TS of the protolysis InCl$_3$(g) + HI(g) → InCl$_2$I(g) + HCl(g), on the singlet surface | ωB97X-D3(BJ) | breaking In–Cl bond length 2.44 Å | Mayer bond order of the breaking In–Cl bond 0.68 | breaking H–I bond length 1.79 Å | Mayer bond order of the breaking H–I bond 0.62 | bond-forming In···I distance 2.80 Å | Mayer bond order of the forming In-I bond 0.59
Pca2₁ Hf$_{0.5}$Zr$_{0.5}$O$_2$ with 6.25% Er on cation sites, compensated by vacancies on 1.56% of O sites, (001)-oriented film at -2% biaxial strain, single Hf$_{15}$Zr$_{15}$Er$_2$O$_{63}$ special quasirandom structure | DFT-PBEsol (remark: not checked against measurements) | a-axis length 5.147 Å | b 4.948 Å | c 5.154 Å
(100) surface of CuAl$_2$ (θ) with one O atom per periodic cell adsorbed on its terminating Al plane, termination whose next layer down is (Al) at a depth of 1.09 Å, periodic surface cell of 115 Å² | PBEsol + Boltzmann transport (remark: the same calculation in r2SCAN missed its lab check on pure metals; the bare face reconstructs in this cell; includes a change of the whole surface's reconstruction) | 1 - p (0 for a specular surface) 0.632 | surface-scattering contribution to the resistivity–thickness product per surface, thick-film limit, averaged over current directions 8.93 μΩ cm nm | resistivity increase due to surface scattering times film thickness, per surface, for thick films carrying current along [001] 7.38 μΩ cm nm | resistivity increase due to surface scattering times film thickness, per surface, for thick films carrying current along [010] 10.46 μΩ cm nm | cross section for diffuse scattering per defect 19.2 Å² | defect contribution to resistivity times film thickness, relative to the clean surface and normalized to 1 defect/nm² 2.72 μΩ cm nm
alpha-AlF$_3$ (01$\bar{1}$2) slab with one surplus AlF$_3$ formula unit on the surface, reaction Al(CH3)2* + F* → AlF(CH3)2(g) at the added Al atom (originally bonded to 5 F), surface area of 1.92 nm² per cell | ωB97M-V//r2SCAN+rVV10 (remark: not checked against measurements) | energy to desorb the etch product 2.84 eV
the gas-phase dissociative electron attachment e⁻ + CF2BrI → CF2I⁻ + Br | PBE0-D3(BJ)//ωB97X-D3(BJ) (remark: not checked against measurements) | 0 K thermochemical limit for the reaction 0.36 eV
gas-phase reaction Zn(SiH3)Cl → ZnCl + SiH3 | a collision-limit estimate on CCSD(T)//PBE0-D3(BJ) (remark: not checked against measurements) | upper limit of log10 k∞ (k∞ in s⁻¹) at 200 °C -15.8 | upper limit of log10 k∞ (k∞ in s⁻¹) at 300 °C -9.9 | upper limit of log10 k∞ (k∞ in s⁻¹) at 400 °C -5.8
Ru(C$_2$H$_5$)* + O* -> Ru(CH$_3$CH)* + OH* on Ru (10$\bar{1}$1) | harmonic transition-state theory on r2SCAN+rVV10//rev-vdW-DF2 (remark: the same calculation in rev-vdW-DF2 missed its lab check on barriers; the barrier may be too low, as DFT didn't follow the whole path) | base-10 logarithm of the per-site forward rate constant in s⁻¹ at 200 °C and unit coverages -2.2 | base-10 logarithm of the per-site forward rate constant in s⁻¹ at 300 °C and unit coverages 0.4 | base-10 logarithm of the per-site forward rate constant in s⁻¹ at 400 °C and unit coverages 2.2 | lg(k$_{rev}$/s⁻¹) at 300 °C, site-normalised, unit coverages 3.5
SiO$_2$(0001) (α-quartz, 9.7 geminal SiOH/nm²), etch step (*O)2SiF2 + H2(g) → (*O)SiHF2 + *OH (H2 breaking the Si-O back bond), simulation cell of 1.44 nm² | r2SCAN+rVV10 | calculated pre-reaction bandgap of the thin slab with surface states 6.22 eV | calculated HOMO–LUMO gap of the thin slab at the transition state, including surface states 6.32 eV | calculated thin-slab energy gap with the products still on the surface, taking surface states into account 6.29 eV
amorphous indium gallium oxide with an atomic In:Ga ratio of 1:5, Ga atom (neighbours O at 1.89, 1.92, 2.01 and 2.08 Å; H at 1.53 Å; nearest metal Ga at 2.77 Å; 1.53 Å from the defect) at an O vacancy holding two H (charge 0; as two H on metals; the missing O was bonded to 3 Ga; nearest metals Ga at 2.0 Å, Ga at 2.0 Å, Ga at 2.5 Å, Ga at 3.2 Å and Ga at 3.6 Å) | HSE06 on r2SCAN geometries (remark: such values missed their lab check; a learned potential made the glass) | C_Q(⁷¹Ga) -35.1 MHz | η (EFG) 0.21
am-Ga$_2$O$_3$, O atom (bonded to 3 Ga; 3.77 Å from the defect) (the higher in coupling of 2 such) at interstitial H (charge +1; as a hydroxyl; nearest metals Ga at 2.5 Å, Ga at 2.7 Å, Ga at 2.8 Å, Ga at 2.8 Å and Ga at 2.8 Å) | DFT-r2SCAN (remark: such values missed their lab check; a learned potential made the glass) | NQCC C_Q for ¹⁷O 6.24 MHz | η (EFG) 0.31
amorphous indium zinc oxide with an atomic In:Zn ratio of 1:5, Zn atom (bonded to 4 O; 3.98 Å from the defect) at an O vacancy holding one H (charge -1; as H on metal; the missing O was bonded to 4 Zn; nearest metals Zn at 1.8 Å, Zn at 1.9 Å, Zn at 2.2 Å, Zn at 2.8 Å and Zn at 3.4 Å) | DFT-r2SCAN (remark: such values missed their lab check; a learned potential made the glass; it may ionize in a larger cell; metals trap two of the electrons, and in HSE06 such forms are almost never as stable as charge +1) | ⁶⁷Zn quadrupole coupling C_Q (eQV_zz/h) -26.3 MHz | η (EFG) 0.64
EtOH adsorbed on bare rutile SnO2(110), 0.78 intact molecules per nm² | r2SCAN+rVV10 | shortest bond from adsorbate O to surface Sn 2.13 Å | shortest O-H···O hydrogen bond length, from the adsorbate's H to the acceptor 1.50 Å | largest Δd(O-H) on adsorption 0.098 Å | largest Δd(C-O) on adsorption 0.025 Å
complex formation equilibrium [Sc(H$_2$O)$_7$]³⁺ + HPO$_4$²⁻ ⇄ [Sc(HPO$_4$)(H$_2$O)$_5$]⁺ + 2 H$_2$O in aqueous medium, ligand, in any protonation state: phosphate | ωB97M-V/SMD//B3LYP-D4 with 12 explicit outer waters (remark: this method missed its lab check; the method's mean absolute error on like measurements is 1.8 log units) | log₁₀ K$_{bind}$ (25 °C) 8.5 | standard reaction free energy ΔG° at 25 °C -48.6 kJ mol⁻¹
CoSi2 (space group Fm-3m), fluorite-type structure, in shear on (111) along [-1-12], other stresses relaxed | DFT-PBEsol (remark: past the first instability in r2SCAN) | true shear stress at a shear strain of 14% 6.02 GPa | true shear stress at a shear strain of 17.5% 7.07 GPa | true shear stress at a shear strain of 21% 8.86 GPa | true shear stress at a shear strain of 24.5% 10.5 GPa | true shear stress at a shear strain of 28% 13.1 GPa | true shear stress at a shear strain of 31.5% 15.9 GPa
isolated neutral F–Y atom pair, lowest-lying state found, unrestricted orbitals | scalar-relativistic r2SCAN | expectation value of the S² operator with the atoms 1 Å apart 2.00 | expectation value of the S² operator with the atoms 1.1 Å apart 0.00 | expectation value of the S² operator with the atoms 1.2 Å apart 0.00 | expectation value of the S² operator with the atoms 1.3 Å apart 0.00 | expectation value of the S² operator with the atoms 1.4 Å apart 0.00 | expectation value of the S² operator with the atoms 1.5 Å apart 0.00
perovskite CaTiO3 with 3 Hf for Ti in 8 formula units, one quasi-random cell, stress-free, space group P1, pseudocubic axes a ≤ b ≤ c | DFT-PBEsol (remark: not checked against measurements; includes local shifts around the defects) | average Ti polar off-centering along a 0.062 Å | avg. Ti polar shift ∥ b 0.039 Å | site-averaged Ti polar displacement δ$_c$ 0.020 Å
interstitial B segregated to the (112)[1$\bar{1}$0] STGB of C11b-structured WSi$_2$, area per solute atom of 0.82 nm² | RPBE (remark: not checked against measurements) | E$_{seg}$ at the most stable site, relative to a bulk WSi$_2$ interstitial site (negative = bound) -2.15 eV
Al(C$_2$H$_5$)F$_2$* fragmentation step giving AlF$_2$* + C$_2$H$_5$* on a RhAl(110) slab with an Al/Rh mixed termination | harmonic transition-state theory on RPBE//rev-vdW-DF2 | 200 °C forward rate constant, log10(k/s⁻¹) 1.7 | 300 °C forward rate constant, log10(k/s⁻¹) 3.5 | 400 °C forward rate constant, log10(k/s⁻¹) 4.8 | lg(k$_{rev}$/s⁻¹) at 300 °C, site-normalised, unit coverages 4.5 | log₁₀ of the surface reaction probability per collision from the gas phase at 300 °C -5.5
missing O atom near the interface of amorphous HfO$_2$ with amorphous InGaZnO$_4$, 0.9 Å deep in the a-InGaZnO$_4$ layer measured from interface 2, bonded to 2 Ga and 1 Hf | DFT-HSE06 (remark: one site in one model) | net spin moment of the cell at charge 0 0.00 Bohr magnetons | shortest Ga···Ga separation across the vacancy, charge state 0 2.88 Å
decomposition of adsorbed CCHCHCH(O)CC to adsorbed CCHCHCHO and adsorbed C2 on the Mo(321) surface | harmonic transition-state theory on optB88-vdW//rev-vdW-DF2 (remark: the same calculation in rev-vdW-DF2 missed its lab check on barriers; the barrier may be too low, as DFT didn't follow the whole path) | 200 °C forward rate constant, log10(k/s⁻¹) 8.8 | 300 °C forward rate constant, log10(k/s⁻¹) 9.7 | 400 °C forward rate constant, log10(k/s⁻¹) 10.2 | lg(k$_{rev}$/s⁻¹) at 300 °C, site-normalised, unit coverages 3.9
the gas-phase protolysis AlF3 + HI → AlF2I + HF | transition-state theory with Eckart tunneling on ωB97M-V//ωB97X-D3(BJ) (remark: this method missed its lab check on rates; overstated, as the saddle lies below the reactants) | log10 of the fraction of collisions leading to reaction at 100 °C (high-pressure limit) -4.6 | log10 of the fraction of collisions leading to reaction at 200 °C (high-pressure limit) -3.7 | log10 of the fraction of collisions leading to reaction at 300 °C (high-pressure limit) -3.3 | log10 of the fraction of collisions leading to reaction at 400 °C (high-pressure limit) -3.2
diffusion of the N vacancy along the (11-22) twin boundary in WC-type TaN | RPBE (remark: not checked against measurements) | energy change on moving the defect from bulk TaN to the boundary (negative if energetically favourable) -1.39 eV
Si$_4$O$_5$N$_2$ in non-crystalline form, one CO molecule, bottleneck of one cell, ring = 8 Si + 3 N + 5 O, d(bottleneck center–nearest atom) = 1.92 Å in the unperturbed host, guest–host d$_{min}$ = 2.34 Å for C···O | transition-state theory on r2SCAN+rVV10 (remark: not checked against measurements; a learned potential made the glass; for the intact gas, which may also react with the glass; uncertain by an order of magnitude or more; a real film may be far more permeable) | log10 P at 25 °C for that cell (dilute-gas permeability P in mol/(m·s·Pa)) -32.9 | log10 P at 200 °C for that cell (dilute-gas permeability P in mol/(m·s·Pa)) -26.5 | log10 P at 400 °C for that cell (dilute-gas permeability P in mol/(m·s·Pa)) -23.2 | log10 P at 900 °C for that cell (dilute-gas permeability P in mol/(m·s·Pa)) -19.7
the B20 CoSi(001) / 4 atomic planes of rock-salt TiN(001) / B20 CoSi(001) junction, listed from the bottom up, matched at 1:2:1 surface cells, strained by up to 2.4%, each crystal's close-packed rows turned from the last one's by 23° then 23° | DFT-PBEsol (remark: the same calculation in r2SCAN missed its lab check; an idealized interface) | W$_a$, TiN/overlying CoSi interface 2.44 J/m^2